Computed values

DFT-HSE06 run on BaCaHgAs2 [Cmc21] finished: crystal density = 6.179 g/cm^3, mean distance to the closest neighbouring atom = 2.889 Å, unit-cell parameter a = 4.450 Å, cell parameter along the c axis = 7.162 Å, mean Hg-site bond distance (CN = 4) = 2.768 Å
DFT-PBEsol run on Al2HfVN4 [R3m] finished: crystal density = 7.654 g/cm^3, mean distance to the closest neighbouring atom = 2.048 Å, unit-cell parameter a = 2.965 Å, cell parameter along the c axis = 29.01 Å, mean Al-site bond distance (CN = 6) = 2.058 Å
DFT-r2SCAN run on ZnN2 [C2/m] finished: crystal density = 3.702 g/cm^3, mean distance to the closest neighbouring atom = 1.589 Å, unit-cell parameter a = 2.788 Å, lattice constant b = 4.829 Å, lattice angle β of the conventional cell = 90.01 deg, mean Zn-site bond distance (CN = 10) = 2.917 Å
DFT-r2SCAN run on Ba4AgAu2Bi [R-3m] finished: crystal density = 7.368 g/cm^3, mean distance to the closest neighbouring atom = 3.432 Å, unit-cell parameter a = 5.686 Å, cell parameter along the c axis = 30.43 Å, mean Ba-site bond distance (CN = 14) = 3.836 Å
DFT-PBEsol run on SnGeTe4 [P-42c] finished: crystal density = 5.721 g/cm^3, mean distance to the closest neighbouring atom = 2.639 Å, unit-cell parameter a = 5.998 Å, cell parameter along the c axis = 11.32 Å, mean Te-site bond distance (CN = 2) = 2.695 Å
DFT-r2SCAN run on Pb7S2SeTe4 [R3m] finished: crystal density = 7.910 g/cm^3, mean distance to the closest neighbouring atom = 3.123 Å, unit-cell parameter a = 4.471 Å, cell parameter along the c axis = 76.54 Å
DFT-PBEsol run on Ag5Sn2 [P4/mmm] finished: crystal density = 9.317 g/cm^3, mean distance to the closest neighbouring atom = 2.843 Å, unit-cell parameter a = 4.225 Å, cell parameter along the c axis = 7.756 Å, first-shell ⟨d⟩ at the Ag site = 2.932 Å
r2SCAN+rVV10 run on HfSn2ZrSe8 [P3m1] finished: crystal density = 6.074 g/cm^3, mean distance to the closest neighbouring atom = 2.697 Å, unit-cell parameter a = 3.799 Å, cell parameter along the c axis = 24.91 Å, mean Zr-site bond distance (CN = 6) = 2.695 Å
DFT-PBEsol run on K4IrS4 [C2/m] (remark: not the ground state) finished: crystal density = 3.139 g/cm^3, mean distance to the closest neighbouring atom = 2.677 Å, unit-cell parameter a = 9.939 Å, lattice constant b = 7.406 Å, cell parameter along the c axis = 6.943 Å, lattice angle β of the conventional cell = 99.25 deg
DFT-r2SCAN run on MgMoF6 [P63/mmc] finished: crystal density = 3.606 g/cm^3, mean distance to the closest neighbouring atom = 2.046 Å, unit-cell parameter a = 4.934 Å, cell parameter along the c axis = 10.23 Å, mean Mg-site bond distance (CN = 12) = 2.771 Å
DFT-HSE06 run on Rb3KIn4P4H4 [R3m] finished: crystal density = 3.706 g/cm^3, mean distance to the closest neighbouring atom = 2.250 Å, unit-cell parameter a = 8.387 Å, cell parameter along the c axis = 19.48 Å, mean P-site bond distance (CN = 3) = 2.572 Å
DFT-r2SCAN run on Ni2SiS4 [Fd-3m] finished: crystal density = 4.125 g/cm^3, mean distance to the closest neighbouring atom = 2.231 Å, unit-cell parameter a = 9.589 Å, first-shell ⟨d⟩ at the S site = 2.191 Å